Simulation summary

BaAgIn6 (No. 123), neutral V_Ba, 32 atoms per supercell by TASK => density of electronic states g(E) within roughly 0.4 eV on either side of the Fermi level 0.307 states/eV per atom
In7AlSb8 (No. 38), neutral Al_i, 32 atoms per supercell by r2SCAN => maximum host-atom displacement Δr_max 2.892 Å
WPd12Sn3 (No. 123), neutral W_Pd (site 1 of 5), 32 atoms per supercell, pure elements as reference by PBEsol => energy of formation 0.67 eV
Zn5Cd3S2Se4Te2 (Cm) by HSE06 => V/N 25.8 Å³/atom
YZr3 (No. 194), (0001) surface, film thickness 5.2 Å by r2SCAN => calculated band gap 0.00 eV
YNi2Zn4, (100) film, about 10 Å thick (on the ordered crystal's own axes), with Ag for the outermost Zn by mBEEF => work function Φ 4.13 eV
Nb4VW3 (Cmmm) by HSE06 => formation enthalpy 0.00 eV per atom
WCo (No. 166) by HSE06 => density of electronic states g(E) within roughly 0.2 eV on either side of the Fermi level 0.577 states/eV per atom, spin polarization near the Fermi level -11.98 %, largest atomic spin magnetic moment 1.968 μ_B
SnMoSe4 (No. 8), isolated sheet, 2-layer by r²SCAN+rVV10 => average nearest-neighbor distance 2.573 Å, thickness between the outermost atoms 9.545 Å, mean interlayer distance 6.181 Å
Mg2NiCu3 (No. 166), neutral Ni_Cu, 24 atoms per supercell, pure elements as reference by r2SCAN => energy of formation 0.04 eV
Ca3Y (P4/nmm), neutral Y vacancy, 32-atom cell, Ca-rich by GAM (remark: doubtful: it includes the strain energy of another functional's geometry) => energy of formation 2.89 eV
AlSnO3 (No. 162), (10-10) surface, film thickness 8.6 Å by PBEsol => E_vac − E_VBM 7.09 eV
ZrTiSi (No. 139), (001) surface, film thickness 14.7 Å by PBEsol => density of electronic states g(E) within roughly 0.2 eV on either side of the Fermi level 1.145 states/eV per atom
La4ZnAl2 (No. 166), (10-11) surface, film thickness 13.4 Å by mBEEF => density of electronic states g(E) within roughly 0.2 eV on either side of the Fermi level 0.948 states/eV per atom
HfZr5In4 (No. 123) by HISS => density of electronic states g(E) within roughly 0.2 eV on either side of the Fermi level 0.535 states/eV per atom
YHfCu4 (No. 123) by HSE12s => calculated band gap 0.00 eV
Ga2Al2P3As (No. 1) by PBEsol => calculated widest band gap in the vicinity of the Fermi level 1.248 eV, calculated electronic gap between occupied and empty levels 1.248 eV
Mg2LaCo9 (No. 166), Fe_Co (6-fold site), Fe doping level: 3.7% by PBEsol => density of electronic states g(E) within roughly 0.4 eV on either side of the Fermi level 1.219 states/eV per atom, spin polarization near the Fermi level -61.70 %, total spin moment ms of the cell 38.07 μ_B, largest atomic spin magnetic moment 2.291 μ_B
Fe2AlSi (No. 123) by PBEsol => lowest optical-branch frequency at the BZ center (negative for an imaginary mode) 217.3 cm^-1
SrRuOsO6 (No. 149), S_O, S doping level: 16.7% by r²SCANh (remark: doubtful: a missing or small moment may come from starting with too little spin, or none) => calculated electronic gap between occupied and empty levels 0.182 eV, largest atomic spin magnetic moment 0.004 μ_B
Pt7AlGe2 (No. 139), (100) surface, film thickness 4.0 Å by r2SCAN => γ_surf 1.74 J m-2
Zr2Ta2WC5 (No. 12), O_C (next to 3 Ta and 3 Zr), on 1 of 15 sublattice sites by PBEsol => density of electronic states g(E) within roughly 0.4 eV on either side of the Fermi level 0.278 states/eV per atom
TaNb3Mo4 (No. 10) by r2SCAN => bulk modulus B 226 GPa
Ca2PtPdSn4 (Amm2) by MS-PBEl => density of electronic states g(E) within roughly 0.4 eV on either side of the Fermi level 0.332 states/eV per atom